When a Co atom (bonded to 7 C, and to Cu of the surface) of intact adsorbed CoCp(CO)2 on adsorbate-free Cu (111) facet (areal coverage of 1.14 per square nanometer) is calculated with r²SCAN+rVV10, the minimum Co–C bond length is 1.81 Å, the distance from Co to its farthest bonded C neighbor is 2.19 Å, the d(Co–Cu_surf) is 2.69 Å and the height above the topmost non-hydrogen atom of the adsorbate-free surface is 2.3 Å.